According to r2SCAN+rVV10, (benzene)(1,3-cyclohexadiene)ruthenium adsorbed on TiN(111), with a full layer of O in the places of the next N, and H on one O in three (0.93 nm² cell) (remark: not checked against measurements) has a non-dissociative adsorption energy (negative if bound) of -0.96 eV.
At the optB88-vdW//r2SCAN+rVV10 level, the reaction [C2H6N]* + Hf(MeCp)2Me2 → Me* + [C2H6N]Hf(MeCp)2Me (Hf(MeCp)2Me2 = dimethylbis(methylcyclopentadienyl)hafnium) at a full inhibitor layer of bis(dimethylamino)dimethylsilane (bound by SiMe2(NMe2)2 → SiC4H12N* + C2H6N*; 1.3 per nm²) on clean (110) facet of W (1.48 nm² surface unit cell) (remark: not checked against measurements) shows an energy change of reaction from isolated reactants to adsorbed products of -0.20 eV.
According to rev-vdW-DF2//r2SCAN+rVV10, the reaction MoOF4 → MoF4* + O* on bare cubic TaN(100), distorted (1.54 nm² cell) (remark: r2SCAN+rVV10 missed its lab check on barriers; a lower path may exist; a structure isn't fully relaxed; its electronic state is in doubt; the ideal slab's distortion is peculiar to this cell) has a transition-state energy relative to the adsorbed state of 1.35 eV and a transition-state energy relative to the separated reactants of -4.24 eV.
At the optB88-vdW//r2SCAN+rVV10 level, H2 adsorbed on β-Si3N4(0001) with 6.0 OH and 6.0 NH per nm², carrying the product of O-H* + MoCp2H2 → O-MoH(C5H5)2* + H2 (1.50 nm² surface unit cell) (remark: not checked against measurements; the slab has a lower form) shows a non-dissociative adsorption energy (negative if bound) of -0.10 eV.
According to transition-state theory on optB88-vdW//r2SCAN+rVV10, the reaction RuO4 → RuO3(Cl)* + O* (insertion of its Ru=O into the surface's bond to Cl, with what it took from the surface in brackets, in which further bonds part too) on c(2×2)-Cl phase on Cu(100), half a monolayer in the fourfold hollow sites (1.01 nm² supercell, gas pressure 10 Pa) (remark: r2SCAN+rVV10 missed its lab check on sticking probabilities; a higher saddle may lie on the way; other bonds change too; the product can fall back, so it assumes a further step that takes 1 s; the saddle may be that of another motion) has a log10 of the net rate per site in s⁻¹ at 150 °C, ignoring competing reactions of -12.0, a log10 of the net rate per site in s⁻¹ at 250 °C, ignoring competing reactions of -11.0, a log10 of the net rate per site in s⁻¹ at 350 °C, ignoring competing reactions of -11.2 and a log10 of the net rate per site in s⁻¹ at 450 °C, ignoring competing reactions of -11.3.
According to transition-state theory on optB88-vdW//r2SCAN+rVV10, tetrakis(dimethylamido)hafnium adsorbed on a full inhibitor layer of (dimethylamino)trimethylsilane (bound by SiMe3(NMe2) + H* → SiC3H9* + C2H7N; 3.1 per nm²), less one molecule per cell, on hydroxylated monoclinic HfO2(-111) slab with a terminal OH density of 2.3 nm⁻² and a bridging OH density of 2.3 nm⁻² (1.31 nm² supercell, gas pressure 10 Pa) (remark: not checked against measurements; the reference layer relaxed to a lower form; with estimated vibrations) has a log10 of the fractional coverage of physisorbed or chemisorbed intact molecules in equilibrium with the gas at 250 °C, not counting reactions of -6.9.
At the optB88-vdW//r2SCAN+rVV10 level, the reaction Ru(tmm)(CO)3 → Ru(tmm)(CO)2* + CO* (Ru(tmm)(CO)3 = tricarbonyl(trimethylenemethane)ruthenium) at a full inhibitor layer of butanal (bound by butanal → C4H7O* + ½ H2; 6.1 per nm²) on bare Co(0001) (1.47 nm² cell) (remark: not checked against measurements; from a constrained structure, not a true saddle; the inhibitors move aside, over an unknown barrier) shows a transition-state energy relative to the separated reactants of 5.74 eV, a transition-state energy relative to the adsorbed state of 6.24 eV and a ΔE‡ shift of the TS level by the inhibitor (inhibited − uninhibited, best site on each) of 7.97 eV.
At the transition-state theory on ωB97M-V//r2SCAN+rVV10 level, the reaction C10H23OSi* + H* → C10H24OSi at a full inhibitor layer of (dimethylamino)dimethyl(octyl)silane (bound by SiMe2(nOct)(NMe2) + H* → SiC10H23* + C2H7N; 2.8 per nm²) on a-SiO2 (4.1 OH/nm²) (1.45 nm² surface unit cell) (remark: r2SCAN+rVV10 missed its lab check on layers' densities and losses; a higher saddle may lie on the way; an unconfirmed saddle; one patch of a glass that a learned potential made; the slab has a lower form; with estimated vibrations) shows an Arrhenius Ea,fwd at 250 °C of 1.76 eV, a base-10 logarithm of the forward rate constant in s⁻¹ at 250 °C of -3.5 and a log kb (base 10, backward reaction, s⁻¹) at 250 °C of 12.6.
According to transition-state theory on optB88-vdW//r2SCAN+rVV10, the reaction MoO2Cl2 → MoO2Cl* + Cl* at a full inhibitor layer of aniline (bound by aniline + OH* → C6H6N* + H2O; 3.3 per nm²) on hexagonal La2O3(0001) surface with a hydroxyl density of 10.0 OH/nm² (1.20 nm² supercell, gas pressure 10 Pa) (remark: not checked against measurements; from a constrained structure, not a true saddle; the constraint may raise the top; the slab has a lower form; the surface has many forms, and lower ones may exist; with estimated vibrations) has a log10(k/s⁻¹) from the adsorbed state at 400 °C of 4.8.
According to HSE06-D3(BJ)//r2SCAN+rVV10, the reaction Ru(dmbd)(CO)2* + H2 → RuH(CO)2(dmbd·H)* (and then RuC8H12O2 leaves to the gas) on Si(100)-(2×1), with one H on each dimer atom, carrying the product of Ru(dmbd)(CO)3 → Ru(dmbd)(CO)2* + CO (1.18 nm² surface unit cell) (remark: not checked against measurements) has an energy change of reaction from isolated reactants to adsorbed products of 0.16 eV, a ΔEr for non-interacting reactants going to non-interacting products of 0.66 eV and a reaction energy for desorption of the gaseous product of 0.49 eV.
According to optB88-vdW//r2SCAN+rVV10, the reaction Ru(tmm)(CO)3 → Ru(tmm)(CO)2* + CO (Ru(tmm)(CO)3 = tricarbonyl(trimethylenemethane)ruthenium) at a full inhibitor layer of aniline (bound by aniline + OH* → C6H6N* + H2O; 3.6 per nm²), less one molecule per cell, on wurtzite CoO(0001) with 5.7 bridging OH per nm² (a model of native cobalt oxide) (1.40 nm² surface unit cell) (remark: not checked against measurements; from a constrained structure, not a true saddle; this method nearly closes the oxide's gap) has a transition-state energy relative to the separated reactants of 0.27 eV, a transition-state energy relative to the adsorbed state of 1.08 eV and a ΔE‡ shift of the TS level by the inhibitor (inhibited − uninhibited, best site on each) of -0.36 eV.
According to transition-state theory on r2SCAN+rVV10, the reaction [C2H3O2]* + Ru(acac)2(CO)2 → [C2H3O2]Ru(acac)2(CO)* + CO (Ru(acac)2(CO)2 = bis(acetylacetonato)dicarbonylruthenium) at a full inhibitor layer of acetic acid (bound by AcOH → C2H3O2* + ½ H2; 7.6 per nm²) on clean (0001) facet of Ru (1.57 nm² supercell, gas pressure 10 Pa) (remark: not checked against measurements; a higher saddle may lie on the way; from a constrained structure, not a true saddle; with estimated vibrations) has a log10 of the net rate per site in s⁻¹ at 150 °C, ignoring competing reactions of -30.4, a log10 of the net rate per site in s⁻¹ at 250 °C, ignoring competing reactions of -25.3 and a log10 of the net rate per site in s⁻¹ at 350 °C, ignoring competing reactions of -21.8.
At the RPBE//r2SCAN+rVV10 level, H2 adsorbed on disordered RuO2 layer on Ru(0001), with 3.8 OH per nm² (a model of ruthenium's native oxide), carrying the product of O-H* + MoOCl4 → O-MoOCl3* + HCl (1.57 nm² surface unit cell) (remark: not checked against measurements; its electronic state is in doubt; one patch of a glass that a learned potential made) shows a non-dissociative adsorption energy (negative if bound) of 0.10 eV.
At the r2SCAN+rVV10 level, the reaction Ru(cymene)(chd·H)* + H2 → Ru(chd·H)(H2)* + cymene (with the co-reactant's H-H bond parted) on AlN(0001), with NH2 on three in four of the top Al atoms and NH3 on the rest, carrying the product of N-H* + Ru(cymene)(chd) → N-Ru(cymene)(chd·H)* (1.00 nm² cell) (remark: the polar slab has an unscreened field; the precursor's own reaction is doubtful; the reference surface relaxed to a lower form) shows a length of the new Ru-H bond in the product of 1.58 Å.
At the transition-state theory on rev-vdW-DF2//r2SCAN+rVV10 level, H2 adsorbed on a full inhibitor layer of trimethoxy(phenyl)silane (bound by SiPh(OMe)3 + H* → SiC8H11O2* + CH4O; 1.8 per nm²) on a-Al2O3 (7.2 OH/nm²) (1.11 nm² supercell, gas pressure 10 Pa) (remark: r2SCAN+rVV10 missed its lab check on layers' densities and losses; one patch of a glass that a learned potential made; the slab has a lower form) shows a log10 of the fractional coverage of physisorbed or chemisorbed intact molecules in equilibrium with the gas at 250 °C, not counting reactions of -8.6.
According to optB88-vdW//r2SCAN+rVV10, the reaction Mo(C6H6)* + H2 → Mo(H2)* + C6H6 (with the co-reactant's H-H bond parted) on hydroxylated monoclinic ZrO2(-111), with 4.5 bridging OH per nm², carrying the product of Mo(C6H6)2 → Mo(C6H6)* + C6H6 (1.33 nm² surface unit cell) (remark: not checked against measurements; the precursor's own reaction is doubtful) has a ΔEr for non-interacting reactants going to non-interacting products of 2.07 eV and an overall energy change from isolated reactants to isolated products (with annealing of the surface) of 1.86 eV.
At the transition-state theory on rev-vdW-DF2//r2SCAN+rVV10 level, the reaction [C4H9S]* + Ru(EtCp)2 → EtCp* + [C4H9S]Ru(EtCp) (Ru(EtCp)2 = bis(ethylcyclopentadienyl)ruthenium) at a full inhibitor layer of butanethiol (bound by BuSH → C4H9S* + ½ H2; 6.5 per nm²), less one molecule per cell, on pristine (110) surface of NiAl (0.92 nm² supercell, gas pressure 10 Pa) (remark: not checked against measurements; a lower path may exist; an inhibitor lifts off the surface, over an unknown barrier; from a constrained structure, not a true saddle; the final products' energy is unknown; the reference layer relaxed to a lower form; with estimated vibrations) shows a log10 of the net rate per site in s⁻¹ at 150 °C, ignoring competing reactions of -67.8, a log10 of the net rate per site in s⁻¹ at 250 °C, ignoring competing reactions of -55.0 and a log10 of the net rate per site in s⁻¹ at 350 °C, ignoring competing reactions of -46.2.
According to transition-state theory on r2SCAN+rVV10, the reaction C4H9S* → C4H8 + SH* at a full inhibitor layer of butanethiol (bound by BuSH → C4H9S* + ½ H2; 5.4 per nm²) on clean (111) facet of Pt (1.67 nm² surface unit cell) (remark: this method missed its lab check on layers' densities and losses; a higher saddle may lie on the way; the reference surface relaxed to a lower form; with estimated vibrations) has an Arrhenius Ea,fwd at 250 °C of 1.65 eV, a log10 of the forward pre-exponential factor (in s⁻¹) at 250 °C of 12.9 and a base-10 logarithm of the forward rate constant in s⁻¹ at 250 °C of -3.0.
At the transition-state theory on HSE06-D3(BJ)//r2SCAN+rVV10 level, tricarbonyl(trimethylenemethane)ruthenium adsorbed on a full inhibitor layer of butanethiol (bound by BuSH + OH* → C4H9S* + H2O; 4.1 per nm²) on a-MoO3 surface (4.1 OH nm⁻²) representing the native oxide of molybdenum (1.46 nm² surface unit cell) (remark: not checked against measurements; one patch of a glass that a learned potential made; with estimated vibrations) shows a kB T² d ln k_des/dT for molecular desorption at 250 °C of 0.64 eV, a log10(k_des/s⁻¹) for molecular desorption at 150 °C of 9.9, a log10(k_des/s⁻¹) for molecular desorption at 250 °C of 11.4 and a log10(k_des/s⁻¹) for molecular desorption at 350 °C of 12.4.
At the optB88-vdW//r2SCAN+rVV10 level, bis(ethylcyclopentadienyl)ruthenium adsorbed on a full inhibitor layer of butanethiol (bound by BuSH → C4H9S* + ½ H2; 7.0 per nm²), less one molecule per cell, on clean (111) facet of Rh (0.99 nm² surface unit cell) (remark: not checked against measurements; its electronic state is in doubt; r2SCAN+rVV10's magnetism here may be an artefact; the reference layer relaxed to a lower form) shows a non-dissociative adsorption energy (negative if bound) of -0.93 eV.
According to r2SCAN+rVV10, the reaction Mo(NtBu)2(NMe2)* + H2 → MoH(NtBu)2* + HNMe2 (with further changes of bonds) on amorphous TiO2 surface with 4.1 OH groups per nm² after bis(tert-butylimido)bis(dimethylamido)molybdenum reacts with O-H* to form O-Mo(NtBu)2(NMe2)* and release dimethylamine (1.46 nm² surface unit cell) (remark: one patch of a glass that a learned potential made; other bonds change too; the precursor's own reaction is doubtful) has a Bader net atomic charge of the reacting Mo at the saddle point of 2.28 e and a Bader net atomic charge of the reacting N at the saddle point of -1.15 e.
At the rev-vdW-DF2//r2SCAN+rVV10 level, the reaction C4H7O* + H2 → C4H8O + H* at a full inhibitor layer of butanoic acid (bound by nPrCOOH → C4H7O* + O* + ½ H2; 3.9 per nm²) on bare Mo(110) (1.54 nm² cell) (remark: r2SCAN+rVV10 missed its lab check on layers' densities and losses) shows an energy change of reaction from isolated reactants to adsorbed products of -0.26 eV, a ΔEr for non-interacting reactants going to non-interacting products of 1.28 eV, an overall energy change from isolated reactants to isolated products (with annealing of the surface) of 1.08 eV and a reaction energy for desorption of the gaseous product of 1.54 eV.